Simulation summary

formula  space group  system  functional  electron affinity [eV]
BaFeLaO$_4$  I4mm, no. 107  (100) face, thickness t = 7.5 Å  DFT-HSE06  2.02
GaRhSe$_3$  -  2D sheet  DFT-HSE06  4.47
BaO$_3$  Aea2, no. 41  (010) face, thickness t = 7.1 Å  HSEsol+SOC  0.87
GaCl  C2/m  sheet, 2 layers  DFT (LDA)  4.34